Computed values

Calculations on In3As2 (R-3m) with WC yield a computed bandgap energy of 0.00 eV.

Calculations on InSn (P4/mmm) (at 2 gigapascals) with r2SCAN yield a DOS near EF (about ±0.2 eV) of 0.472 states/eV per atom and an average vF of 12.34 10⁵ m/s.